Simulation summary

Crystal & Space group & Case & Method & Result \\
\hline
Zr2Nb3AlGeSi2 & P4_1, No. 76 & - & r2SCAN & bulk modulus 166 GPa \\
rubidium dysprosium telluride (RbDyTe2) & R-3m, No. 166 & - & r2SCAN+rVV10 & shear modulus 20 GPa; Young's modulus 49 GPa \\
nickel telluride (Ni2Te) & P-3m1, No. 164 & (0001)-oriented surface, no spin & r2SCAN & surface energy 0.07 J/m² \\
intermetallic ScCuAl2 & P4/mmm, No. 123 & - & r2SCAN & density 4.23 g/cm³; cohesive energy 4.13 eV/atom; states at Fermi level 0.239 per eV per atom \\
bismuth scandium zirconium sulfide (BiSc2ZrS2) & P-3m1, No. 164 & - & r2SCAN & net moment 0.00 μB per atom \\
NaAu2 & Fd-3m & (311) surface & r2SCAN & surface energy 0.77 J/m² \\
LiCu2PS4 & Pmn2_1, No. 31 & - & HSE06 & net moment 0.00 μB per atom \\
CaGeO3 & I41/a & - & HSE06 & net moment 0.00 μB per atom \\
magnesium nickel vanadium oxide (Mg11Ni24VO36) & Cmmm, No. 65 & - & r2SCAN+U & density 5.77 g/cm³; energy above competing phases 20 meV/atom \\
HfZr2Si4Se & I-4m2, No. 119 & - & r2SCAN & energy of formation -0.89 eV per atom \\
Ca2As2O7 & P2_1/c, No. 14 & - & r2SCAN & computed band gap 4.39 eV \\
magnesium cadmium nickel oxide (Mg5Cd2NiO8) & P4/mmm, No. 123 & - & r2SCAN+U & bulk modulus 160 GPa \\